Formula  Space group  Method  Result
Sr2Ga2Al  C2/m  r2SCAN meta-GGA  elastic constant (C44) 39.6 GPa; elastic constant (C55) 27.8 GPa; elastic constant (C66) 31.5 GPa; elastic constant (C15) -8.4 GPa; elastic constant (C25) 4.3 GPa; elastic constant (C35) -2.7 GPa
Nb1 Pt2 Se3  P2₁/m  r²SCAN+rVV10  plasma frequency 2.37 eV; rms Fermi velocity 3.49 ×10⁵ m/s; resistivity times mean free path 31.9 ×10⁻¹⁶ Ω m²; lowest plasma frequency 1.13 eV; highest plasma frequency 3.23 eV; resistivity times mean free path along best axis 18.0 ×10⁻¹⁶ Ω m²
ordered Li₂PtCd₀.₅Zn₀.₅  P4̄m2  r2SCAN meta-GGA  unscreened plasma energy of free electrons 5.84 eV; least unscreened plasma energy over polarisations 5.74 eV; lowest plasmon 7.13 eV; plasmonic quality −ε1/ε2 at 633 nm 1.2; sunlight absorbed by an opaque piece 28 %; daylight through a 10 nm film 36 %
CaEuNBr  R3m  r²SCAN shifted to the HSE06 gap  refractive index at 589 nm (across c) 2.57; refractive index at 589 nm (along c) 2.50
AST zeolite SiO2  Fm-3m  r²SCAN shifted to the HSE06 gap  onset of direct absorption at 10 per μm 9.45 eV; direct absorption at 589 nm 0.00 per μm; efficiency of an ideal solar cell 0.5 μm thick by direct absorption 0.0 %
CaPdAu2Ga4  R-3m  r2SCAN meta-GGA  mean Bader charge (Ca) 1.46 e; mean Bader charge (Pd) -0.82 e; mean Bader charge (Au) -1.06 e; mean Bader charge (Ga) 0.37 e
Cd1 Cs1 Pr1 Se3  Cmcm  r²SCAN+rVV10  band centre from the valence band top (filled shells, Se 4p) -1.45 eV
Mg3Pd2In4  C2/m  r2SCAN meta-GGA  states at the Fermi level 0.33 per eV per atom